{"compound": "SnPBr", "space_group": "#156", "system": "on the lattice of SnAsBr", "method": "rVV10", "lowest zone-center optical phonon frequency (negative if imaginary) [cm^-1]": 20.97}
{"compound": "TaTi2Ni2Si3", "space_group": "Pm", "method": "DFT (LDA)", "average DOS within approximately ±0.2 eV of the Fermi level [states/eV per atom]": 0.857}
{"compound": "Mo6InS8", "space_group": "#148", "system": "-2.25% biaxial strain in the (0001) plane", "method": "DFT-PBEsol", "(0001) out-of-plane strain [%]": 3.118}
{"compound": "B3 AlP", "system": "-1.2% biaxial strain in the (110) plane", "method": "GFN1-xTB (tight binding)", "cell volume per atom [Å3/atom]": 21}
{"compound": "rutile-type SiO2", "method": "DFT-PBEsol", "remark": "doubtful", "E − E(P3221) [meV per atom]": 59.09}
{"compound": "GdPd2Ge", "space_group": "#62", "method": "PBE+U", "cell volume per atom [Å3/atom]": 19}
{"compound": "TlAlZr2O6", "space_group": "#38", "method": "SevenNet-0 (machine-learned potential)", "cell volume per atom [Å3/atom]": 19}
{"compound": "Fe3Co10Pd", "space_group": "#156", "method": "EAM (force field)", "lowest zone-center optical phonon frequency (negative if imaginary) [cm^-1]": 27.24}